Computed values

## ordered Hf0.5Zr0.5TaTe4 [P2/m]
r2SCAN+D3(BJ) results
density of states N(E) averaged over approximately E_F ± 0.4 eV: 0.425 states/eV per atom

## Ta2NbMoCo8 [P3m1], (0001) biaxial strain, ε_∥ = +2.4%, ε_⊥ = 0
PBE results
density of states N(E) averaged over approximately E_F ± 0.4 eV: 1.538 states/eV per atom
spin polarisation of the electronic states near the Fermi level: -13.97 %
largest local magnetic moment (spin contribution): 1.284 μB
mean in-plane normal stress in the tension-positive convention: 10.86 GPa

## ordered TiS1.4Se0.6 [P3m1]
r2SCAN+D3(BJ) results
density of states N(E) averaged over approximately E_F ± 0.4 eV: 0.198 states/eV per atom

## Ta3MoS7Se [P3m1]
PBE+D3(BJ) results
remark: doubtful
density of states N(E) averaged over approximately E_F ± 0.4 eV: 0.471 states/eV per atom